DFT results

crystal & symmetry & system & functional & remark & result & lab value \\
\hline
triclinic CuMn$_{3}$O$_{7}$ & P$\bar{1}$, No. 2 & - & r²SCAN+U & - & formation enthalpy -1.6 eV atom⁻¹ & - \\
monoclinic AlReO$_{4}$ & C2/m, No. 12 & - & r²SCANh & - & formation enthalpy -2.4 eV atom⁻¹ & - \\
Cu2HgSnTe4 & P21/m & no spin & r²SCAN+rVV10 & - & atomic volume 29 A^3/atom & - \\
monoclinic Zn$_{7}$Ga$_{14}$Ge$_{10}$N$_{32}$ & Pm, No. 6 & - & DFT (r2SCAN) & - & theoretical density 5.98 g/cm³; E$_{compound}$ − E$_{competing}$ phases 17 meV atom⁻¹; energy of cohesion 4.28 eV atom⁻¹ & - \\
orthorhombic MgSnF$_{4}$ & Pnna, No. 52 & - & DFT (r2SCAN) & - & theoretical density 4.54 g/cm³; E$_{compound}$ − E$_{competing}$ phases 35 meV atom⁻¹; energy of cohesion 4.50 eV atom⁻¹ & - \\
orthorhombic Zn(NH$_{2}$)F & I2$_{1}$2$_{1}$2$_{1}$, No. 24 & - & hybrid DFT (HSE06) & - & computed band-gap energy 5.4 eV & - \\
hexagonal Bi$_{2}$Te$_{2}$S & P6$_{3}$mc, No. 186 & - & rev-vdW-DF2 & - & theoretical density 7.33 g/cm³; E$_{compound}$ − E$_{competing}$ phases -14 meV atom⁻¹ & Bi2Te2S (tetradymite, R-3m): density 7.581 g/cm³ (natural mineral) \\
orthorhombic CaLaPd$_{2}$ & Pmc2$_{1}$, No. 26 & - & DFT (r2SCAN) & - & shear modulus G 22 GPa; elastic modulus (E) 59 GPa & - \\
hexagonal Co$_{2}$SnSb (11$\bar{2}$2) & P$\bar{6}$m2, No. 187 & - & DFT (r2SCAN) & on (11−22), next to Co & dissociation barrier of adsorbed H$_{2}$ (r2SCAN) 0.05 eV; r2SCAN TS energy for H$_{2}$ dissociation relative to the gas-phase molecule and clean surface -0.22 eV; r²SCAN co-adsorption energy of adjacent H$_{2}$ fragments -0.23 eV & - \\
hexagonal K$_{2}$Zr$_{3}$Pd$_{9}$P$_{7}$ & P$\bar{6}$, No. 174 & - & DFT (r2SCAN) & - & magnetic moment 0.0 μB per atom & - \\
LiInHfZrS6 & C2/c & - & r²SCAN+rVV10 & - & formation enthalpy -1.5 eV atom⁻¹ & - \\
rhombohedral Al$_{3}$MoO$_{6}$ (01$\bar{1}$5) & R32, No. 155 & - & r²SCAN+U & - & surface energy σ 2.0 J m⁻² & - \\
monoclinic Zn$_{14}$InGa$_{3}$O$_{20}$ & P2/m, No. 10 & temperature: 1000, phases: crystal & DFT (r2SCAN) & - & mean atomic volume of the crystalline phase from first-principles MD at 1000 K 11.85 A^3/atom & - \\
hexagonal B$_{3}$S$_{3}$Cl$_{3}$ (12$\bar{3}$1) & P6$_{3}$/m, No. 176 & - & r²SCAN+rVV10 & - & surface energy σ 0.1 J m⁻² & - \\
tetragonal BaPbS$_{2}$ & I4$_{1}$/amd, No. 141 & - & G0W0 with spin-orbit coupling & - & computed band-gap energy 2.0 eV & - \\
orthorhombic NiIrSb$_{2}$ & Pnnm, No. 58 & - & r²SCAN+rVV10 & - & atomic volume 18 A^3/atom & - \\
monoclinic Mn$_{9}$Pd$_{10}$Ge$_{8}$ & Cm, No. 8 & - & DFT (r2SCAN) & - & maximum atomic magnetic moment μ$_{max}$ 4.11 Bohr magnetons; volume magnetization μ$_{0M}$ 0.73 T; magnitude of the spin polarization at the Fermi level 9 %; FM stabilisation energy against the most favourable competing order -12 meV per magnetic atom & - \\
hexagonal TbGa$_{3}$ & P6$_{3}$/mmc, No. 194 & - & DFT (r2SCAN) & - & compression modulus 79 GPa & - \\
orthorhombic SrCu$_{2}$GeSe$_{4}$ (010) & Ama2, No. 40 & - & DFT (r2SCAN) & - & surface energy σ 0.5 J m⁻² & - \\
Pd13Si2 & P-1 & (131) surface & DFT (r2SCAN) & - & surface energy σ 1.5 J m⁻² & - \\
tetragonal Mg$_{3}$MnO$_{4}$ & I4/mmm, No. 139 & - & r²SCAN+U & - & formation enthalpy -2.8 eV atom⁻¹ & - \\
trigonal Lu$_{2}$Zr$_{11}$C$_{12}$ & P$\bar{3}$, No. 147 & - & DFT (r2SCAN) & the magnetic order is undecided & maximum atomic magnetic moment μ$_{max}$ 0.02 Bohr magnetons; volume magnetization μ$_{0M}$ 0.01 T; magnitude of the spin polarization at the Fermi level 2 % & - \\
tetragonal Ca$_{3}$PbO$_{4}$ & I4/mmm, No. 139 & - & hybrid DFT (HSE06) & - & atomic volume 15 A^3/atom & - \\
diopside (CaMgSi$_{2}$O$_{6}$) & C2/c, No. 15 & - & DFT (r2SCAN) & - & theoretical density 3.27 g/cm³; E$_{compound}$ − E$_{competing}$ phases -16 meV atom⁻¹; energy of cohesion 6.21 eV atom⁻¹ & density 3.31 g/cm³ (diopside, single crystal, 298 K) \\